Q: What does hybrid DFT (HSE06) give for a vacancy of Mg next to a vacancy of O in MgO in Fm-3m (charge +1, spin 1/2, about C4v symmetry, nucleus: Mg with 6 O at 2.06 to 2.15 Å, 2.15 Å from the atom with the most spin, mean of 4 alike)?
A: The ²⁵Mg quadrupolar coupling constant CQ is 3.35 MHz, the electric field gradient asymmetry parameter is 0.25, the net spin within the atom's Voronoi cell is -0.005 electrons, the Ns↑ − Ns↓ in the atom's PAW sphere is -0.001 electrons, the p-projected spin magnetization within the atom's PAW sphere is -0.001 electrons and the d contribution to the site's PAW-sphere spin magnetisation is -0.001 electrons.